Relaxed structures from a DFT study of Ni3Al (Pm-3m); L12 structure, in shear on (111) along [-1-12]

They can include metastable forms, forms that only their symmetry keeps from distorting, and reference structures, such as a clean host or a free molecule. Many lattices were held, and may come from another functional.

The crystal (Ni3Al, net moment 0.7 μB), relaxed in PBEsol with its shear strain held at 1.4% and its other strains free:
{"group": "C2/m", "cell": {"a": 4.952, "b": 4.967, "c": 3.551, "beta": 90.14}, "sites": [["Al", "2a", 0, 0, 0], ["Ni", "2b", 0, 0.5, 0], ["Ni", "4f", 0.25, 0.25, 0.5]]}

The crystal (Ni3Al, net moment 0.7 μB), relaxed in PBEsol with its shear strain held at 3.5% and its other strains free:
{"group": "C2/m", "cell": {"a": 4.911, "b": 4.948, "c": 3.595, "beta": 90.39}, "sites": [["Al", "2a", 0, 0, 0], ["Ni", "2b", 0, 0.5, 0], ["Ni", "4f", 0.25, 0.25, 0.5]]}

The crystal (Ni3Al, net moment 0.6 μB), relaxed in PBEsol with its shear strain held at 7% and its other strains free:
{"group": "C2/m", "cell": {"a": 4.848, "b": 4.917, "c": 3.669, "beta": 90.96}, "sites": [["Al", "2a", 0, 0, 0], ["Ni", "2b", 0, 0.5, 0], ["Ni", "4f", 0.25, 0.25, 0.5]]}

The crystal (Ni3Al, net moment 0.5 μB), relaxed in PBEsol with its shear strain held at 10.5% and its other strains free:
{"group": "C2/m", "cell": {"a": 4.791, "b": 4.891, "c": 3.741, "beta": 91.8}, "sites": [["Al", "2a", 0, 0, 0], ["Ni", "2b", 0, 0.5, 0], ["Ni", "4f", 0.25, 0.25, 0.5]]}

The crystal (Ni3Al, net moment 0.4 μB), relaxed in PBEsol with its shear strain held at 14% and its other strains free:
{"group": "C2/m", "cell": {"a": 4.742, "b": 4.868, "c": 3.812, "beta": 92.9}, "sites": [["Al", "2a", 0, 0, 0], ["Ni", "2b", 0, 0.5, 0], ["Ni", "4f", 0.25, 0.25, 0.5]]}

The crystal (Ni3Al, net moment 0.2 μB), relaxed in PBEsol with its shear strain held at 17.5% and its other strains free:
{"group": "C2/m", "cell": {"a": 4.703, "b": 4.85, "c": 3.881, "beta": 94.25}, "sites": [["Al", "2a", 0, 0, 0], ["Ni", "2b", 0, 0.5, 0], ["Ni", "4f", 0.25, 0.25, 0.5]]}

The crystal (Ni3Al), relaxed in PBEsol with its shear strain held at 21% and its other strains free:
{"group": "C2/m", "cell": {"a": 4.674, "b": 4.837, "c": 3.947, "beta": 95.9}, "sites": [["Al", "2a", 0, 0, 0], ["Ni", "2b", 0, 0.5, 0], ["Ni", "4f", 0.25, 0.25, 0.5]]}

The crystal (Ni3Al), relaxed in PBEsol with its shear strain held at 24.5% and its other strains free:
{"group": "C2/m", "cell": {"a": 4.655, "b": 4.829, "c": 4.012, "beta": 97.74}, "sites": [["Al", "2a", 0, 0, 0], ["Ni", "2b", 0, 0.5, 0], ["Ni", "4f", 0.25, 0.25, 0.5]]}

The crystal (Ni3Al), relaxed in PBEsol with its shear strain held at 31.5% and its other strains free:
{"group": "C2/m", "cell": {"a": 4.645, "b": 4.825, "c": 4.138, "beta": 101.74}, "sites": [["Al", "2a", 0, 0, 0], ["Ni", "2b", 0, 0.5, 0], ["Ni", "4f", 0.25, 0.25, 0.5]]}

The crystal (Ni3Al), relaxed in PBEsol with its shear strain held at 35% and its other strains free:
{"group": "C2/m", "cell": {"a": 4.648, "b": 4.825, "c": 4.201, "beta": 103.72}, "sites": [["Al", "2a", 0, 0, 0], ["Ni", "2b", 0, 0.5, 0], ["Ni", "4f", 0.25, 0.25, 0.5]]}

The crystal (Ni3Al), relaxed in PBEsol with its shear strain held at 28% and its other strains free:
{"group": "C2/m", "cell": {"a": 4.646, "b": 4.825, "c": 4.075, "beta": 99.68}, "sites": [["Al", "2a", 0, 0, 0], ["Ni", "2b", 0, 0.5, 0], ["Ni", "4f", 0.25, 0.25, 0.5]]}

The crystal (Ni3Al, net moment 0.9 μB), relaxed in r2SCAN with its shear strain held at 1.4% and its other strains free:
{"group": "C2/m", "cell": {"a": 4.955, "b": 4.969, "c": 3.553, "beta": 90.13}, "sites": [["Al", "2a", 0, 0, 0], ["Ni", "2b", 0, 0.5, 0], ["Ni", "4f", 0.25, 0.25, 0.5]]}

The crystal (Ni3Al, net moment 0.9 μB), relaxed in r2SCAN with its shear strain held at 3.5% and its other strains free:
{"group": "C2/m", "cell": {"a": 4.914, "b": 4.95, "c": 3.598, "beta": 90.38}, "sites": [["Al", "2a", 0, 0, 0], ["Ni", "2b", 0, 0.5, 0], ["Ni", "4f", 0.25, 0.25, 0.5]]}

The crystal (Ni3Al, net moment 0.9 μB), relaxed in r2SCAN with its shear strain held at 7% and its other strains free:
{"group": "C2/m", "cell": {"a": 4.849, "b": 4.924, "c": 3.67, "beta": 91.0}, "sites": [["Al", "2a", 0, 0, 0], ["Ni", "2b", 0, 0.5, 0], ["Ni", "4f", 0.25, 0.25, 0.5]]}

The crystal (Ni3Al, net moment 0.9 μB), relaxed in r2SCAN with its shear strain held at 10.5% and its other strains free:
{"group": "C2/m", "cell": {"a": 4.793, "b": 4.9, "c": 3.742, "beta": 91.84}, "sites": [["Al", "2a", 0, 0, 0], ["Ni", "2b", 0, 0.5, 0], ["Ni", "4f", 0.25, 0.25, 0.5]]}

The crystal (Ni3Al, net moment 0.9 μB), relaxed in r2SCAN with its shear strain held at 14% and its other strains free:
{"group": "C2/m", "cell": {"a": 4.743, "b": 4.883, "c": 3.811, "beta": 92.98}, "sites": [["Al", "2a", 0, 0, 0], ["Ni", "2b", 0, 0.5, 0], ["Ni", "4f", 0.25, 0.25, 0.5]]}

The crystal (Ni3Al, net moment 0.9 μB), relaxed in r2SCAN with its shear strain held at 17.5% and its other strains free:
{"group": "C2/m", "cell": {"a": 4.704, "b": 4.867, "c": 3.879, "beta": 94.36}, "sites": [["Al", "2a", 0, 0, 0], ["Ni", "2b", 0, 0.5, 0], ["Ni", "4f", 0.25, 0.25, 0.5]]}

The crystal (Ni3Al, net moment 0.8 μB), relaxed in r2SCAN with its shear strain held at 21% and its other strains free:
{"group": "C2/m", "cell": {"a": 4.674, "b": 4.853, "c": 3.946, "beta": 95.95}, "sites": [["Al", "2a", 0, 0, 0], ["Ni", "2b", 0, 0.5, 0], ["Ni", "4f", 0.25, 0.25, 0.5]]}

The crystal (Ni3Al, net moment 0.6 μB), relaxed in r2SCAN with its shear strain held at 24.5% and its other strains free:
{"group": "C2/m", "cell": {"a": 4.652, "b": 4.838, "c": 4.013, "beta": 97.63}, "sites": [["Al", "2a", 0, 0, 0], ["Ni", "2b", 0, 0.5, 0], ["Ni", "4f", 0.25, 0.25, 0.5]]}

The crystal (Ni3Al), relaxed in r2SCAN with its shear strain held at 31.5% and its other strains free:
{"group": "C2/m", "cell": {"a": 4.638, "b": 4.824, "c": 4.139, "beta": 101.57}, "sites": [["Al", "2a", 0, 0, 0], ["Ni", "2b", 0, 0.5, 0], ["Ni", "4f", 0.25, 0.25, 0.5]]}

The crystal (Ni3Al, net moment 0.4 μB), relaxed in r2SCAN with its shear strain held at 28% and its other strains free:
{"group": "C2/m", "cell": {"a": 4.64, "b": 4.829, "c": 4.077, "beta": 99.53}, "sites": [["Al", "2a", 0, 0, 0], ["Ni", "2b", 0, 0.5, 0], ["Ni", "4f", 0.25, 0.25, 0.5]]}

The crystal (Ni3Al, net moment 0.8 μB), relaxed in RPBE with its shear strain held at 1.4% and its other strains free:
{"group": "C2/m", "cell": {"a": 5.06, "b": 5.076, "c": 3.628, "beta": 90.14}, "sites": [["Al", "2a", 0, 0, 0], ["Ni", "2b", 0, 0.5, 0], ["Ni", "4f", 0.25, 0.25, 0.5]]}

The crystal (Ni3Al, net moment 0.8 μB), relaxed in RPBE with its shear strain held at 3.5% and its other strains free:
{"group": "C2/m", "cell": {"a": 5.018, "b": 5.057, "c": 3.674, "beta": 90.4}, "sites": [["Al", "2a", 0, 0, 0], ["Ni", "2b", 0, 0.5, 0], ["Ni", "4f", 0.25, 0.25, 0.5]]}

The crystal (Ni3Al, net moment 0.8 μB), relaxed in RPBE with its shear strain held at 7% and its other strains free:
{"group": "C2/m", "cell": {"a": 4.953, "b": 5.028, "c": 3.748, "beta": 91.01}, "sites": [["Al", "2a", 0, 0, 0], ["Ni", "2b", 0, 0.5, 0], ["Ni", "4f", 0.25, 0.25, 0.5]]}

The crystal (Ni3Al, net moment 0.7 μB), relaxed in RPBE with its shear strain held at 10.5% and its other strains free:
{"group": "C2/m", "cell": {"a": 4.895, "b": 5.002, "c": 3.821, "beta": 91.86}, "sites": [["Al", "2a", 0, 0, 0], ["Ni", "2b", 0, 0.5, 0], ["Ni", "4f", 0.25, 0.25, 0.5]]}

The crystal (Ni3Al, net moment 0.6 μB), relaxed in RPBE with its shear strain held at 14% and its other strains free:
{"group": "C2/m", "cell": {"a": 4.846, "b": 4.979, "c": 3.894, "beta": 92.96}, "sites": [["Al", "2a", 0, 0, 0], ["Ni", "2b", 0, 0.5, 0], ["Ni", "4f", 0.25, 0.25, 0.5]]}

The crystal (Ni3Al, net moment 0.5 μB), relaxed in RPBE with its shear strain held at 17.5% and its other strains free:
{"group": "C2/m", "cell": {"a": 4.807, "b": 4.961, "c": 3.964, "beta": 94.34}, "sites": [["Al", "2a", 0, 0, 0], ["Ni", "2b", 0, 0.5, 0], ["Ni", "4f", 0.25, 0.25, 0.5]]}

The crystal (Ni3Al, net moment 0.3 μB), relaxed in RPBE with its shear strain held at 21% and its other strains free:
{"group": "C2/m", "cell": {"a": 4.777, "b": 4.947, "c": 4.032, "beta": 95.96}, "sites": [["Al", "2a", 0, 0, 0], ["Ni", "2b", 0, 0.5, 0], ["Ni", "4f", 0.25, 0.25, 0.5]]}

The crystal (Ni3Al), relaxed in RPBE with its shear strain held at 24.5% and its other strains free:
{"group": "C2/m", "cell": {"a": 4.76, "b": 4.937, "c": 4.099, "beta": 97.81}, "sites": [["Al", "2a", 0, 0, 0], ["Ni", "2b", 0, 0.5, 0], ["Ni", "4f", 0.25, 0.25, 0.5]]}

The crystal (Ni3Al), relaxed in RPBE with its shear strain held at 31.5% and its other strains free:
{"group": "C2/m", "cell": {"a": 4.75, "b": 4.933, "c": 4.229, "beta": 101.78}, "sites": [["Al", "2a", 0, 0, 0], ["Ni", "2b", 0, 0.5, 0], ["Ni", "4f", 0.25, 0.25, 0.5]]}

The crystal (Ni3Al), relaxed in RPBE with its shear strain held at 35% and its other strains free:
{"group": "C2/m", "cell": {"a": 4.756, "b": 4.934, "c": 4.294, "beta": 103.81}, "sites": [["Al", "2a", 0, 0, 0], ["Ni", "2b", 0, 0.5, 0], ["Ni", "4f", 0.25, 0.25, 0.5]]}

The crystal (Ni3Al), relaxed in RPBE with its shear strain held at 28% and its other strains free:
{"group": "C2/m", "cell": {"a": 4.75, "b": 4.933, "c": 4.164, "beta": 99.75}, "sites": [["Al", "2a", 0, 0, 0], ["Ni", "2b", 0, 0.5, 0], ["Ni", "4f", 0.25, 0.25, 0.5]]}
